Computed values

Calculations on KFeTi2O6 (space group Amm2) with r²SCAN yield a volume of 13.3 Å³/atom. Calculations on Bi2MnGaO6 (space group Pc) with r²SCAN+U+rVV10 yield a volume of 12.8 Å³/atom.